Calculated properties

Task: estimate the transition-state theory on ωB97M-V//r2SCAN+rVV10 result for the reaction O-H* + Si2H6 → O-SiH3* + SiH4 (first ligand exchange) on α-cristobalite SiO2(101) with 4.9 Q3 silanols (single Si-OH) per nm² (cell cross-section 1.63 nm² parallel to the surface) (remark: r2SCAN+rVV10 missed its lab check on barriers; a lower path may exist).
Answer: common logarithm of the barrier-crossing frequency per free site, in s⁻¹, from the gas at 1 Torr and 100 °C -18.2, common logarithm of the barrier-crossing frequency per free site, in s⁻¹, from the gas at 1 Torr and 200 °C -14.0, common logarithm of the barrier-crossing frequency per free site, in s⁻¹, from the gas at 1 Torr and 300 °C -11.3, common logarithm of the barrier-crossing frequency per free site, in s⁻¹, from the gas at 1 Torr and 400 °C -9.4, log10 of the rate constant in s⁻¹ from the adsorbed state at 100 °C -12.5 and log10 of the rate constant in s⁻¹ from the adsorbed state at 200 °C -7.5

Task: estimate the transition-state theory on r2SCAN+rVV10 result for the reaction Si-H* + SiH3(NSi2H6) → Si-SiH3* + disilazane (ligand exchange on a hydrogen-ended surface) on H-terminated Si(100)-(2×1) with one H per dimer atom (calculated in a cell of 1.18 square nanometers) (remark: not checked against measurements).
Answer: common logarithm of the reaction rate in s⁻¹ per open site under 1 Torr of reactant gas at 100 °C -18.1, common logarithm of the reaction rate in s⁻¹ per open site under 1 Torr of reactant gas at 200 °C -14.3, common logarithm of the reaction rate in s⁻¹ per open site under 1 Torr of reactant gas at 300 °C -11.7, common logarithm of the reaction rate in s⁻¹ per open site under 1 Torr of reactant gas at 400 °C -9.9, log10 of the rate constant (s⁻¹) for reaction from the adsorbed state at 100 °C -11.2 and log10 of the rate constant (s⁻¹) for reaction from the adsorbed state at 200 °C -6.3